First-principles data

According to r2SCAN+rVV10, Mg8InBi6 (R-3, rhombohedral) has an unscreened Drude plasma frequency ħω_p of 1.91 eV, a minimum unscreened plasma energy over polarizations of 1.47 eV, a lowest plasmon energy of 12.80 eV, an absorptance averaged over the solar spectrum in the opaque limit of 54 %, a daylight transmittance of a 10 nm film of 18 % and a width of the hyperbolic frequency range of 0.00 eV. At the r²SCAN level, Hf3ZrCo2 (Pmc2_1, orthorhombic) shows an unscreened Drude plasma frequency ħω_p of 3.00 eV, a minimum unscreened plasma energy over polarizations of 2.39 eV, a lowest plasmon energy of 17.01 eV, an absorptance averaged over the solar spectrum in the opaque limit of 46 %, a daylight transmittance of a 10 nm film of 20 % and a width of the hyperbolic frequency range of 0.00 eV.